{"compound": "cubic AlMo₃", "space_group": "Pm3̄n", "system": "oxygen trapped by the aluminum vacancy", "method": "r2SCAN+rVV10 on rescaled r2SCAN geometries", "remark": "not checked against measurements", "log10 of the vacancies per host atom needed to trap half of the O (100 °C)": -24.7, "log10 of the vacancies per host atom needed to trap half of the O (400 °C)": -13.8, "log10 of the vacancies per host atom needed to trap half of the O (800 °C)": -8.7}
{"compound": "RuAl", "space_group": "Pm-3m", "system": "O trapped at a vacancy of Al", "method": "r2SCAN+rVV10 on rescaled r2SCAN geometries", "remark": "not checked against measurements; the lone vacancy reconstructs, with one Ru atom moved from its own site to a site of Al", "log10 of the vacancies per host atom needed to trap half of the O (100 °C)": -12.1, "log10 of the vacancies per host atom needed to trap half of the O (400 °C)": -7.0, "log10 of the vacancies per host atom needed to trap half of the O (800 °C)": -4.6}
{"compound": "cubic AlRh", "space_group": "Pm3̄m", "system": "oxygen trapped by the rhodium vacancy", "method": "r²SCAN", "remark": "not checked against measurements", "log10 of the vacancies per host atom needed to trap half of the O (100 °C)": -32.9, "log10 of the vacancies per host atom needed to trap half of the O (400 °C)": -18.5, "log10 of the vacancies per host atom needed to trap half of the O (800 °C)": -11.9}
{"compound": "cubic Cu", "space_group": "Fm3̄m", "system": "O–vacancy complex", "method": "RPBE on rescaled r2SCAN geometries", "remark": "not checked against measurements", "log10 of the vacancies per host atom needed to trap half of the O (100 °C)": -11.9, "log10 of the vacancies per host atom needed to trap half of the O (400 °C)": -7.2, "log10 of the vacancies per host atom needed to trap half of the O (800 °C)": -5.0}
{"compound": "hexagonal Os", "space_group": "P6₃/mmc", "system": "O–vacancy complex", "method": "r2SCAN+rVV10 on rescaled r2SCAN geometries", "remark": "not checked against measurements", "log10 of the vacancies per host atom needed to trap half of the O (100 °C)": -49.7, "log10 of the vacancies per host atom needed to trap half of the O (400 °C)": -27.7, "log10 of the vacancies per host atom needed to trap half of the O (800 °C)": -17.5}
{"compound": "Ru", "space_group": "P63/mmc", "system": "O trapped at a vacancy", "method": "r2SCAN+rVV10 on rescaled r2SCAN geometries", "remark": "not checked against measurements", "log10 of the vacancies per host atom needed to trap half of the O (100 °C)": -36.6, "log10 of the vacancies per host atom needed to trap half of the O (400 °C)": -20.5, "log10 of the vacancies per host atom needed to trap half of the O (800 °C)": -13.0}
{"compound": "CoAl", "space_group": "Pm-3m", "system": "O trapped at a vacancy of Co", "method": "r²SCAN", "remark": "not checked against measurements; run without spin, though r2SCAN would give the crystal moments", "log10 of the vacancies per host atom needed to trap half of the O (100 °C)": -29.2, "log10 of the vacancies per host atom needed to trap half of the O (400 °C)": -16.3, "log10 of the vacancies per host atom needed to trap half of the O (800 °C)": -10.3}
{"compound": "orthorhombic Si₂Ti", "space_group": "Cmcm", "system": "oxygen trapped by the titanium vacancy", "method": "r²SCAN", "remark": "not checked against measurements", "log10 of the vacancies per host atom needed to trap half of the O (100 °C)": -14.9, "log10 of the vacancies per host atom needed to trap half of the O (400 °C)": -8.7, "log10 of the vacancies per host atom needed to trap half of the O (800 °C)": -5.8}
{"compound": "hexagonal NTa", "space_group": "P6̄m2", "system": "oxygen trapped by the nitrogen vacancy", "method": "RPBE on rescaled r2SCAN geometries", "remark": "not checked against measurements", "log10 of the vacancies per host atom needed to trap half of the O (100 °C)": -73.5, "log10 of the vacancies per host atom needed to trap half of the O (400 °C)": -41.1, "log10 of the vacancies per host atom needed to trap half of the O (800 °C)": -26.0}
{"compound": "Au", "space_group": "Fm-3m", "system": "O trapped at a vacancy", "method": "r²SCAN", "remark": "not checked against measurements", "log10 of the vacancies per host atom needed to trap half of the O (100 °C)": -6.1, "log10 of the vacancies per host atom needed to trap half of the O (400 °C)": -3.8, "log10 of the vacancies per host atom needed to trap half of the O (800 °C)": -2.7}
{"compound": "hexagonal AlCTi₂", "space_group": "P6₃/mmc", "system": "oxygen trapped by the aluminum vacancy", "method": "r²SCAN", "remark": "not checked against measurements", "log10 of the vacancies per host atom needed to trap half of the O (100 °C)": -8.3, "log10 of the vacancies per host atom needed to trap half of the O (400 °C)": -5.0, "log10 of the vacancies per host atom needed to trap half of the O (800 °C)": -3.5}
{"compound": "Hf", "space_group": "P63/mmc", "system": "O trapped at a vacancy", "method": "PBEsol on rescaled r2SCAN geometries", "remark": "not checked against measurements; a site further from the vacancy may bind it more", "log10 of the vacancies per host atom needed to trap half of the O (100 °C)": -1.5, "log10 of the vacancies per host atom needed to trap half of the O (400 °C)": -1.2, "log10 of the vacancies per host atom needed to trap half of the O (800 °C)": -1.0}